PBEsol gives manganese at the coincidence-lattice interface of rhodium (111) with the titanium-terminated (111) face of TiN (one solute atom per 1.00 nm², matched at 16:13 surface cells, rotated by 13.9°, TiN strained by -0.4% and -0.4%) (remark: not checked against measurements; an idealized interface, with no sites tried inside the TiN) a segregation energy at the most stable site, relative to a substitutional site in bulk Rh (negative = favorable segregation) of 0.04 eV. r²SCAN predicts that Ni at the coincidence interface of Rh(111) with β-Si3N4(0001) (one solute atom per 1.56 nm², matched at 25:3 surface cells, rotated by 30°, Si3N4 strained by 2% and 2%) (remark: not checked against measurements; an idealized interface, with no sites tried inside the Si3N4) has a segregation energy at the most stable site, relative to a substitutional site in bulk Rh (negative = favorable segregation) of -0.33 eV. r²SCAN predicts that titanium impurity at the CSL Σ3 (112)[1-10] symmetric tilt boundary in face-centred cubic rhodium (one solute atom per 0.71 nm²) (remark: this method missed its lab check) has a segregation energy at the most stable site, relative to a substitutional site in bulk Rh (negative = favorable segregation) of 0.06 eV. r²SCAN predicts that silicon at the coincidence-lattice interface of rhodium (111) with the aluminum-terminated (0001) face of α-phase Al₂O₃ (substituting on the most open Rh site, one solute atom per 0.75 nm², matched at 3:1 surface cells, rotated by 30°, Al2O3 strained by -2.2% and -2.2%) (remark: not checked against measurements; an idealized interface, with no sites tried inside the Al2O3; the cell's two interfaces act on each other across the thin layer; the host has moments that may be an artifact) has an energy change on moving the solute from a substitutional site in bulk Rh to the segregation site of -0.21 eV. r²SCAN predicts that Mn at the coincidence-lattice interface between Rh(111) and Si-terminated 3C-SiC(111) (substituting on the most compressed Rh site, one solute atom per 0.75 nm², matched at 4:3 surface cells, rotated by 30°, SiC strained by 0.7% and 0.7%) (remark: not checked against measurements; an idealized interface, with no sites tried inside the SiC) has an energy change on moving the solute from a substitutional site in bulk Rh to the segregation site of -0.08 eV. RPBE gives Cu at the coincidence interface between Rh(111) and bcc Ta(110) (one solute atom per 0.75 nm², matched at 6:5 surface cells, rotated by 19.5°, Ta strained by -0.4% and -2.4%) (remark: not checked against measurements; an idealized interface, with no sites tried inside the Ta) a segregation energy at the most stable site, relative to a substitutional site in bulk Rh (negative = favorable segregation) of -0.16 eV. r²SCAN predicts that Cl at the coincidence interface of Rh(111) with Ti(0001) (substituting on the most compressed Rh site, one solute atom per 1.00 nm², matched at 16:13 surface cells, rotated by 13.9°, Ti strained by 1.6% and 1.6%) (remark: not checked against measurements; an idealized interface, with no sites tried inside the Ti; a lower, rearranged form isn't counted) has an energy change on moving the solute from a substitutional site in bulk Rh to the segregation site of -0.57 eV. r²SCAN gives Si at the Rh(111)/TaN(0001) coincidence interface with Ta-terminated WC-type TaN (one solute atom per 1.00 nm², matched at 16:13 surface cells, rotated by 13.9°, TaN strained by 1.5% and 1.5%) (remark: not checked against measurements; an idealized interface, with no sites tried inside the TaN) a segregation energy at the most stable site, relative to a substitutional site in bulk Rh (negative = favorable segregation) of 0.00 eV. r²SCAN gives Si at the coincidence interface of Rh(111) with O-terminated α-quartz SiO2(0001) (substituting for Rh 0.9 Å from the interface plane, one solute atom per 0.81 nm², matched at 13:4 surface cells, rotated by 13.9°, SiO2 strained by -1.5% and -1.5%) (remark: not checked against measurements; an idealized interface, with no sites tried inside the SiO2; a lower, rearranged form isn't counted) an energy change on moving the solute from a substitutional site in bulk Rh to the segregation site of -1.19 eV.